{"formula": "TaCuGa₂", "sg": "P4/mmm, #123", "xc": "r²SCAN", "Ta d partial DOS at the Fermi level [per eV per Ta atom]": 0.457}